Simulation summary

A surface O atom (bonded to 2 Al, and to Si of the adsorbate; level with the adsorbate-free surface's top heavy atom; one of 3 alike) beside the adsorbed product of the step O-H* + (O)2SiHCl* → (O)3SiH* + HCl (earlier: SiHCl3 binds at O-H and loses Cl as HCl, then the grafted group loses Cl as HCl to another O-H) on hydroxylated α-Al2O3(0001) termination with 15.3 μ-OH/nm² (coverage 0.73 per nm²) was studied in r²SCAN+rVV10 (remark: the product may have lower forms), where its smallest bonded O–Al distance equals 1.79 angstrom, its length of the longest oxygen–aluminum bond equals 1.99 angstrom and its interatomic distance of the O-Si bond (substrate to adsorbate) equals 1.60 angstrom.